First-principles data

HSE06 hybrid DFT run on ZrNi4Sn (space group F-43m) (remark: without LO-TO splitting) finished: maximum zone-center phonon frequency (no LO-TO splitting) = 351 cm-1
vdW-DF run on SrMg3S4 (space group No. 123) finished: volume = 21.7 Å³/atom
DFT (PBEsol) run on Cu3Sn (space group No. 194), [1-100]–[11-20] shear strain: +0.75% (remark: without LO-TO splitting) finished: maximum zone-center phonon frequency (no LO-TO splitting) = 229 cm-1
r2SCAN meta-GGA run on PdAuAgIn (space group No. 119), under biaxial strain of -3.6% in the (100) plane finished: near-Fermi-level density of states (DOS, window half-width ≈ 0.2 eV) = 0.329 states/eV per atom, average band velocity magnitude at EF = 10.88 10⁵ m/s, E_strain = 17.82 meV/atom, average of the two in-plane principal stresses (tension taken as positive) = -5.380 GPa
DFT (PBEsol) run on Hf3NiN (space group No. 63) finished: Debye temperature from elastic wave velocities = 365.7 K
HSE06 hybrid DFT run on Ca2SiAl (space group No. 63) finished: volume = 23.5 Å³/atom
B3PW91 run on La4O4TeS (space group No. 65), under biaxial strain of -0.8% in the (100) plane finished: computed smallest valence-to-conduction band gap at the same k-point = 3.797 eV
optB86b-vdW run on Al2Ga2SnAs2Se (space group No. 5) (remark: doubtful) finished: harmonic mean of the directional hole effective masses = 0.199 m_0
r2SCAN+D3(BJ) run on LiCuHfBr6 (space group R3), +0.75% shear strain between [1-100] and [0001] finished: average nearest-neighbor distance ⟨dNN⟩ = 2.477 Å, shortest Hf–X distance (X in the first shell) = 2.544 Å, longest Hf–X distance (X = first-shell neighbor) = 2.704 Å
r2SCAN+rVV10 run on Ta2NbMoS8 (space group No. 25) finished: computed band gap = 0.00 eV
HSE06 hybrid DFT run on Ga3AlBP5 (space group No. 160), -2.25% strain along the [11-20] axis, no transverse cell relaxation finished: average nearest-neighbor distance ⟨dNN⟩ = 2.224 Å, shortest Ga–X distance (X in the first shell) = 2.299 Å, longest Ga–X distance (X = first-shell neighbor) = 2.349 Å
SevenNet-l3i5+D3(BJ) (machine-learned potential) run on LiNaO (space group P4/nmm) finished: volume = 11.8 Å³/atom
DFT-LDA run on CsHSe (space group No. 11) (remark: doubtful: it includes the strain energy of another functional's geometry) finished: E_form = -0.74 eV per atom; vs lab value: CsHSe (Pm-3m): formation enthalpy -36.7 kcal/mol (298 K)
HSE03 run on Al5N2As3 (space group No. 160) finished: computed band gap = 0.00 eV
HSE06 hybrid DFT run on stannite Ag2CdSnS4, constrained to the Ag2ZnSnS4 lattice finished: computed band gap = 1.48 eV
MACE-MPA-0+D3(BJ) (machine-learned potential) run on WSTe (space group No. 160), P = 3 GPa finished: volume = 20.0 Å³/atom
HSE06 hybrid DFT run on Ta2Si (space group I4/mcm), +2.4% uniaxial strain along [100], other dimensions held finished: wavenumber of the lowest-lying optical phonon at the Brillouin zone centre (negative if imaginary) = 110.5 cm-1
HSE06 hybrid DFT run on V4CN (space group No. 164) finished: E_form = -0.83 eV per atom
MACE-MPA-0 (machine-learned potential) run on Ca2Sc2O5 (space group No. 12) finished: volume = 13.3 Å³/atom
HSE06 hybrid DFT run on Pt3Cd2 (space group No. 164) finished: computed band gap = 0.00 eV
DFT (PBEsol) run on TlInCd2F4Cl2 (space group No. 107), P = 1 GPa (remark: without LO-TO splitting) finished: maximum zone-center phonon frequency (no LO-TO splitting) = 416 cm-1
HSE06+D3(BJ) run on Hg4At3Br5 (space group No. 8) finished: computed band gap = 2.26 eV
DFT (PBEsol) run on Cs2AuBr (space group No. 123) finished: harmonic mean of the directional hole effective masses = 0.493 m_0, isotropic shear modulus μ (Hill approximation) = 9.23 GPa, aggregate Young's modulus Y (VRH) = 23.03 GPa, elastic tensor component C11 = 26.73 GPa, elastic tensor component C12 = 9.37 GPa
PET-OMat-S (machine-learned potential) run on BaMgPtGe2 (space group No. 119) finished: isotropic shear modulus μ (Hill approximation) = 33.69 GPa, aggregate Young's modulus Y (VRH) = 85.45 GPa, elastic tensor component C11 = 101.4 GPa, elastic tensor component C12 = 35.01 GPa, elastic tensor component C13 = 47.50 GPa, elastic tensor component C33 = 90.15 GPa
r2SCAN meta-GGA run on V3ZrS5Te3 (space group P3m1), on the lattice of Hf3ZrS5Te3 finished: total magnetic moment per atom = 0.29 μB/atom
RS-DDH run on Mg3ZnTe4 (space group No. 8) finished: computed band gap = 2.85 eV
PET-OMat-S (machine-learned potential) run on MnFe2Co3Si6 (space group No. 12) finished: K0 = 218 GPa
PET-OMat-S (machine-learned potential) run on NbCo4Al (space group F-43m) (remark: without LO-TO splitting) finished: maximum zone-center phonon frequency (no LO-TO splitting) = 386 cm-1
WC run on zinc-blende AlP (space group F-43m), +4.5% shear strain between [110] and [001] finished: computed smallest valence-to-conduction band gap at the same k-point = 2.804 eV; vs lab value: unstrained AlP (zincblende, F-43m): smallest direct gap 3.58 eV (300 K)
PET-OMat-S+D3(BJ) (machine-learned potential) run on TiVSn2O8 (space group No. 71) (remark: doubtful: the cell and its end members may not have kept one structure) finished: energy relative to the composition-weighted average of VSnO4 and TiSnO4 in their Cmmm forms = 6.335 meV/atom
r2SCAN meta-GGA run on InGa3P2As2 (space group No. 6) finished: wavenumber of the lowest-lying optical phonon at the Brillouin zone centre (negative if imaginary) = 47.53 cm-1
DFT (PBEsol) run on Mo3Rh2Pt (space group No. 156) finished: product of resistivity and electron mean free path along the c direction = 15.14 10⁻¹⁶ Ω m²